Simulation summary

splitting of CHCCHCC* into co-products CHCCH* and C2* on the (110) face of molybdenum
functional: RPBE//rev-vdW-DF2
remark: the barrier may be too low, as DFT didn't follow the whole path
forward activation barrier from the adsorbed reactant: 1.02 eV

the reaction CH3CH2CH3* → CH3CH2CH2* + H* on Ru(0001)
functional: optB88-vdW//rev-vdW-DF2
remark: the same calculation in rev-vdW-DF2 missed its lab check
forward activation barrier from the adsorbed reactant: 0.76 eV
transition-state level on the energy profile, with the gas-phase reactant as zero: 0.29 eV